{"compound": "BiO₃Sc", "space_group": "R3c", "system": "Sn dopant on a Sc site (Sn_Sc), 1 in 6", "method": "DFT-PBEsol", "lattice constant a [Å]": 5.741, "lattice constant c [Å]": 14.29, "mean distance from the doped site to its 6 nearest neighbours [Å]": 2.096, "change in volume per atom [%]": 0.620}
{"compound": "CdHgI₄", "space_group": "P-4m2", "system": "S dopant on an I site (S_I) (next to 2 Cd), 1 in 16", "method": "PBE+D3(BJ)", "lattice constant a [Å]": 4.381, "lattice constant c [Å]": 12.19, "mean distance from the doped site to its 2 nearest neighbours [Å]": 2.466, "change in volume per atom [%]": -3.522}